* Ba2CeO4 [I4/mmm]: HSE theoretical bandgap energy 4.37 eV
* GaGeSe [R-3m]: vdW-DF-cx enthalpy of formation -0.35 eV/atom
* HfSb2 [Cmcm]: r²SCAN+rVV10 magnetic moment per atom 0.00 μ_B/atom
* La2Lu3YMoSb2 [P-6m2], (21-30)-oriented surface: r²SCAN γ_surf 0.94 J/m^2
* BeSiN2 [P-4m2], start: r²SCAN, carriers: electrons: G0W0 from r²SCAN G0W0 electron effective mass along the lightest direction 0.30 m₀, me* (G0W0, heaviest direction) 0.42 m₀, assured DOS mass md* for electrons from G₀W₀ 0.56 m₀, electron complexity factor (G0W0) 1.9, assured G₀W₀ conduction-band complexity factor 1.9
* Ag2Ta2O7 [Fd-3m]: r²SCAN enthalpy of formation -1.97 eV/atom
* ordered In0.5Ga0.5Se [P63mc]: the study of doping limits (r²SCAN+rVV10, against HSE06's band edges) p-type dopability limit above the valence band edge -0.38 eV, n-type Fermi-level pinning position below the conduction band edge -0.51 eV
* Li13Zn11N12 [Pmm2], (021) surface: r²SCAN γ_surf 1.06 J/m^2
* CaNiSb [Pnma], elements: metals: r²SCAN (remark: another defect is cheaper) lowest antisite pair formation energy 3.32 eV
* Be2BPN4 [I-4]: DD-r²SCANH minimum direct energy gap less the fundamental gap with the dielectric-dependent hybrid DD-r²SCANH 0.00 eV
* PbO2 [Pm]: r²SCAN theoretical bandgap energy 0.00 eV; vs lab value: PbO2 (β, P42/mnm): optical gap = 1.7 eV
* MgB4 [C2/m]: r²SCAN+rVV10 bulk modulus K 167 GPa
* KCu3Cr6O12 [P-62m]: r²SCAN enthalpy of formation -1.97 eV/atom
* Re5CN [P-3m1]: r²SCAN shear modulus G 245 GPa, elastic modulus (E) 614 GPa
* NiCuAl3 [P3m1]: r²SCAN magnetic moment per atom 0.00 μ_B/atom
* ordered In0.625Ga0.375N [P-4], start: HSE06: G0W0 from HSE06 with spin-orbit coupling theoretical bandgap energy 1.52 eV